{"compound": "TiFe2Co2Au", "space_group": "Imm2", "system": "+1% biaxial strain in the (001) plane", "method": "GGA-PBEsol", "remark": "doubtful", "theoretical band gap [eV]": 0.00}
{"compound": "YTiIrZn", "space_group": "F-43m", "method": "GGA-PBEsol", "remark": "doubtful: the cell is unstable against strain in DFT", "elastic constant C11 [GPa]": 177.8, "elastic constant C12 [GPa]": 108.8, "elastic constant C44 [GPa]": -96.49}
{"compound": "Ta7Ir", "space_group": "Pm-3", "method": "GGA-PBEsol", "remark": "without LO-TO splitting", "highest zone-center phonon frequency [cm⁻¹]": 242}
{"compound": "VNi", "space_group": "P2₁/m", "method": "HSE12s", "theoretical band gap [eV]": 0.00}
{"compound": "BaScSb", "space_group": "P4/nmm", "method": "PET-OMat-S (machine-learned potential)", "formation energy [eV per atom]": -0.76}
{"compound": "AgSc₂Au", "space_group": "Fm-3m", "system": "at the lattice parameters of MgSc₂Au", "method": "GGA-PBEsol", "theoretical band gap [eV]": 0.00}
{"compound": "Sn4S2Se5Te", "space_group": "P3m1", "method": "r2SCAN-L", "density of states within about 0.4 eV of the Fermi level [states/eV per atom]": 0.160}
{"compound": "NbMo₂C₂N", "space_group": "Amm2", "method": "HISS", "theoretical band gap [eV]": 0.00}